First-principles data

| crystal | space group | case | theory | remark | result |
|---|---|---|---|---|---|
| amorphous In-Ga-Zn oxide (In:Ga:Zn = 1:3:6) | - | O atom (of those within 4 Å) whose 1s level changes most at an O vacancy holding one H (charge +1) | LAK on r2SCAN geometries | such values missed their lab check; a learned potential made the glass; some sites include a lasting rearrangement of the glass | mean magnitude of the ¹⁷O quadrupolar coupling constant C_Q over 12 sites 3.74 MHz; 12-site minimum of the magnitude of C_Q = eQV_zz/h for O-17 1.73 MHz; largest absolute ¹⁷O quadrupole coupling constant C_Q among 12 sites 5.43 MHz; 1σ variation over 12 sites in the unsigned ¹⁷O NMR quadrupolar coupling C_Q 1.21 MHz |
| t-HfO2 (space group P42/nmc) with 12.5% W on the cation sublattice and 6.25% compensating cation vacancies per cation site | - | unstressed, disorder represented by a single Hf26W4O64 quasirandom cell | r2SCAN+rVV10 | not checked against measurements; the tetragonal cell is distorted, and is tetragonal only on average | orientationally averaged ε_∞ 4.89 |
| CuAl2-type AgIn2 | - | (001) surface orientation, [100] transport direction, no grain boundaries, purely diffuse surface scattering | r2SCAN + a Boltzmann size-effect model | not checked against measurements; its bulk resistivity comes from a calculation that missed its lab check | 295 K resistivity of a square nanowire, 5 nm × 5 nm cross-section 35.1 micro-ohm cm; 295 K resistivity of a square nanowire, 10 nm × 10 nm cross-section 23.5 micro-ohm cm; 295 K resistivity of a square nanowire, 20 nm × 20 nm cross-section 17.8 micro-ohm cm |
| orthorhombic V2B3 | Cmcm, #63 | DFT-r2SCAN optimised structure, c_0 < a_0 < b_0 | r2SCAN | - | v_F (Fermi-surface average) 4.38 ×10⁵ m/s |
| Ag adatom on free-standing 1H-MoS2 monolayer with a MoS_3 vacancy cut from the upper face, one Mo removed with three of its S neighbours | - | adsorbed from above, 77-atom sheet supercell | r2SCAN+rVV10 | - | E_HOMO vs. vacuum level on the side with the atom -5.54 eV; lowest unoccupied eigenvalue aligned to the electrostatic vacuum potential on the atom's side -5.08 eV |
| the aqueous cleavage of the Si-N bond of Si(NH2)3-N(SiH3)2 (a cluster model of silicon nitride) by water | - | 3 further explicit waters, in pure water, associative path | LC-ωPBE-D3(BJ)/SMD//B3LYP-D4 | this method missed its lab check; the change with temperature is unreliable; probably overstates the barrier, as another protonated group would leave first; ωB97M-V's Si-N barriers are far below those from measured etch rates | log10(k_Eyring/s⁻¹) per bond at 80 °C in pure water -1.7; log10(k_Eyring/s⁻¹) per bond at 160 °C in pure water 0.5 |
| O⁻ + Sc(OH)⁺ ion-pair channel of gas-phase ScO(OH) under electron impact | - | - | B2GP-PLYP-D3(BJ)//ωB97X-D3(BJ) | not checked against measurements | thermochemical onset at 0 K 11.63 eV |
| alpha-As2Te3 | - | ruthenium atom occupying an arsenic lattice site (RuAs), at the 4i position with 6 Te nearest neighbours at 2.87 Å on average | HSE06 | - | shortest Ru–Te bond length, q = 0 2.62 Å; Δr(Ru) from the lattice site, q = 0 0.16 Å; shortest Ru–Te bond length, q = -1 2.61 Å; Δr(Ru) from the lattice site, q = -1 0.15 Å |
| monoclinic-phase (001) HfO2 on top of a-SiO2 | - | O vacancy (charge 0; 3.5 Å into the amorphous SiO2 from the interface; nearest its centre are Si at 1.4 Å, Si at 1.6 Å and O at 2.3 Å) in a stack | PBEsol on HSE06 geometries | atoms' shifts narrowly missed their lab check; one small model of the interface | defect-induced initial-state O 1s binding-energy shift for one atom 2.6 Å from the defect center (higher-valued of 2 site types at that distance) 0.07 eV; initial-state O 1s binding energy shift due to the defect, for a single atom 2.9 Å from the defect centre 0.11 eV; initial-state O 1s binding energy shift due to the defect, for a single atom 3.7 Å from the defect centre 0.04 eV; initial-state Si 2p binding energy shift due to the defect, for a single atom 3.7 Å from the defect centre 0.07 eV; initial-state Si 2p core-electron binding energy shift (ΔCEBE) induced by the defect on one atom lying 3.9 Å from its centre, the lower in value of 2 classes at that radius -0.05 eV; defect-induced initial-state Si 2p binding-energy shift for one atom 3.9 Å from the defect center (higher-valued of 2 site types at that distance) 0.16 eV |
| wurtzite GaN with Lu on 4.17% of the cation sites | - | stress-free, one quasi-random Ga46Lu2N48 cell, lowest unconstrained path found for polarization reversal in 48 formula units | r2SCAN | not checked against measurements | ferroelectric switching energy barrier 108.6 meV per formula unit |
| gaseous ZrCl3(StBu) | - | name: (tert-butanethiolato)trichlorozirconium | ωB97M-V//ωB97X-D3(BJ) | - | S(3p) character of the hole left by vertical ionisation 78 %; Zr(4d) character of the hole left by vertical ionisation 8 %; Cl(3p) character of the hole left by vertical ionisation 6 %; r_rms of the orbital vacated on vertical ionisation 1.7 Å |
| model native oxide of Mo: a-MoO3, 4.1 OH nm⁻² | - | reaction hexyne → C6H10* (in which its C bonds to the surface's O; hexyne = 3-hexyne), slab cell with a surface area of 1.46 nm² | r2SCAN+rVV10 | one patch of a glass that a learned potential made; the path was followed in a higher electronic state | length of the new C-O bond in the product (shorter of two) 1.35 Å; length of the new C-O bond in the product (longer of two) 1.40 Å |
| polar orthorhombic Hf0.5Zr0.5O2 (space group Pca2_1) with 3.12% of the cations replaced by Y and 1.56% of the anions replaced by H | - | unstressed, disorder represented by a single Zr16Hf15YO63H quasirandom cell | HSE06 | not checked against measurements | orientationally averaged ε_∞ 4.54 |
| aqueous reaction HF + H10Si5 (SMILES [SiH2]1[SiH2][SiH2][SiH2][SiH2]1) → SiH2F(SiH2SiH2SiH2SiH3) | - | un-ionized molecules at 1 M in pure water, without explicit solvation | r2SCAN-D4/SMD//B3LYP-D4 | checked against only a few measurements; the continuum hydrates HF too weakly | ΔG of reaction (25 °C) -79.7 kJ/mol |
| the aqueous cleavage of the Ge-Ge bond of GeH(GeH3)(SiH3)-GeH3 (a cluster model of SiGe) by HF | - | 3 further explicit waters, etchant at 1 mol/L, direct path with no adduct | r2SCAN-D4/SMD//B3LYP-D4 | this method missed its lab check | Gibbs free energy of association of the separated reactants into the reactant complex at 25 °C 26.5 kJ/mol; Gibbs energy of activation Δ‡G at 25 °C referenced to the separated reactants (Ge–F bond making, Ge–Ge bond breaking, 4 hydrogen transfers) 162.1 kJ/mol; G(product complex) − G(separated reactants) at 25 °C 48.2 kJ/mol |
| the gas-phase dissociative ionization e⁻ + InCl2(AsH3) → InCl2 + AsH3⁺ + 2 e⁻ | - | - | r2SCAN-D4//ωB97X-D3(BJ) | not checked against measurements | thermochemical onset at 0 K 10.09 eV |
| gas-phase ion-pair formation e⁻ + MoOCl(OtBu) → MoCl(OtBu)⁺ + O⁻ + e⁻ | - | - | B2GP-PLYP-D3(BJ)//ωB97X-D3(BJ) | not checked against measurements | thermochemical onset at 0 K 12.56 eV |
| MoF6* → MoF5* + F* on Mo(110) precovered with 7.1 F/nm² | - | lateral cell area: 1.12 nm² | RPBE//rev-vdW-DF2 | the layer rearranges into a higher form than its reference, and a lower one may exist; it may split as it lands; no saddle, as the path falls straight to the products; further bonds break past the saddle | energy at the proposed path's maximum minus that of the non-interacting adsorbed products 1.73 eV |
| a single Ir adatom on W(100) | - | - | transition-state theory on RPBE with r2SCAN+rVV10's prefactor | the same calculation in r2SCAN+rVV10 missed its lab check on barriers; the prefactor is assumed, and may be tenfold off | Γ_ex per path for adatom exchange with a surface atom at 25 °C 1.8e-13 s⁻¹; Γ_ex per path for adatom exchange with a surface atom at 100 °C 1.9e-08 s⁻¹; Γ_ex per path for adatom exchange with a surface atom at 250 °C 0.010 s⁻¹; Γ_ex per path for adatom exchange with a surface atom at 400 °C 16 s⁻¹ |
| the gas-phase ion-pair formation e⁻ + Al(nPr)Cl → Al(nPr)⁺ + Cl⁻ + e⁻ | - | - | ωB97M-V//ωB97X-D3(BJ) | not checked against measurements | thermochemical onset at 0 K 7.31 eV |
| InGaZnO4 quenched into the amorphous state at 3 K ps⁻¹ | - | O atom (bonded to 1 In, 2 Ga and 1 Zn; 3.19 Å from the defect) at an O vacancy holding one H (charge +1; as H on metal; the missing O was bonded to 2 Ga and 2 Zn; nearest metals Zn at 1.6 Å, Zn at 2.2 Å, Ga at 2.3 Å, Ga at 2.6 Å and Ga at 3.5 Å) | r2SCAN | not checked against measurements; a learned potential made the glass; without the cell's charged background, about 0.2 eV higher per unit of positive charge; with the core hole its sign may differ | O 1s BE shift (initial state only) vs. mean O BE of the defect-free film 0.21 eV; change in the atom's initial-state O 1s binding energy on introducing the defect 0.20 eV |
| gas-phase DI process e⁻ + Mo(NH2)3 → 2e⁻ + Mo(NH2)2⁺ + NH2 | - | - | B2GP-PLYP-D3(BJ)//ωB97X-D3(BJ) | not checked against measurements | thermochemical onset at 0 K 10.41 eV |
| gas-phase abstraction Mo(N(CH3)2)4 + H → Mo(CH3NCH2)(N(CH3)2)3 + H2 | - | - | PW6B95-D3(BJ)//ωB97X-D3(BJ) | the same calculation in ωB97M-V missed its lab check on activation energies; part of the path wasn't followed, so the barrier may be higher | enthalpy of activation at 298 K (doublet pathway, from separated reactants) -68.6 kJ/mol |
| amorphous oxide with a metal composition of In:Ga:Zn = 3:1:1 | - | Zn atom (bonded to 4 O; to 5 O without the defect; 3.68 Å from the defect) at interstitial H (charge -1; as H on metal; nearest metals In at 1.8 Å, In at 2.2 Å, Ga at 2.9 Å, In at 3.0 Å and Zn at 3.7 Å) | r2SCAN | such values missed their lab check; a learned potential made the glass; usually not the lowest form at this charge; includes a lasting rearrangement of the glass | QCC C_Q for Zn-67 48.2 MHz; EFG asymmetry parameter η 0.36 |